First-principles data

formula  system  method  remark  ¹⁷O NMR quadrupolar coupling parameter C_Q [MHz]
amorphous InGaZnO4 (a-InGaZnO4)  O atom (bonded to 2 In and 2 Zn; 3.70 Å from the defect) at an O vacancy (charge 0; the missing O was bonded to 1 In and 2 Zn; nearest metals Zn at 1.9 Å, In at 1.9 Å, Zn at 2.3 Å, Ga at 2.8 Å and Ga at 3.0 Å)  HSE06 on r2SCAN geometries  such values missed their lab check; a learned potential made the glass  3.43